Calculations on pyrochlore lanthanum hafnium oxide in Fd-3m, cubic with r²SCAN+rVV10 yield a net magnetization of 0.00 μ_B/atom. With r²SCAN+rVV10, we obtain for Pr2BiN in P4/nmm (remark: 4f moments left out) a net magnetization of 0.00 μ_B/atom. With HSE06+D3, we obtain for AgCuZnSnTe4 in I-4, tetragonal a net magnetization of 0.00 μ_B/atom. With r²SCAN+rVV10, we obtain for Y2Ni2Sn in Immm, orthorhombic a net magnetization of 0.00 μ_B/atom. With r²SCAN0, we obtain for Ba2O(SO4) in C2/m, monoclinic a net magnetization of 0.00 μ_B/atom. Calculations on Ti6OF in P-31c, trigonal with r2SCAN yield a net magnetization of 0.00 μ_B/atom. With r2SCAN, we obtain for Pt3Ge2 in Cmcm, orthorhombic a net magnetization of 0.00 μ_B/atom. Calculations on BiCdO2Cl in P2_1/m, monoclinic with r²SCAN+D4 yield a net magnetization of 0.00 μ_B/atom. With r²SCAN+rVV10, we obtain for ordered ZnSe0.75S0.25 in Pmn2_1, orthorhombic a net magnetization of 0.00 μ_B/atom. Calculations on scandium monogermanide in Cmcm, orthorhombic with r2SCAN yield a net magnetization of 0.00 μ_B/atom. With vdW-DF-cx, we obtain for BaCaSi in Pnma, orthorhombic a net magnetization of 0.00 μ_B/atom. Calculations on MoAl5 in R-3c, rhombohedral with r2SCAN yield a net magnetization of 0.00 μ_B/atom. Calculations on LiNbO3-type magnesium metastannate with r²SCAN+rVV10 yield a net magnetization of 0.00 μ_B/atom. Calculations on barium nickel trioxide in P6_3cm, hexagonal with r2SCAN yield a net magnetization of 0.00 μ_B/atom. Calculations on Cu3AsS4 in P-43m, cubic with r2SCAN yield a net magnetization of 0.00 μ_B/atom. Calculations on Al4SiO8 in C2/m, monoclinic with r²SCAN+rVV10 yield a net magnetization of 0.00 μ_B/atom.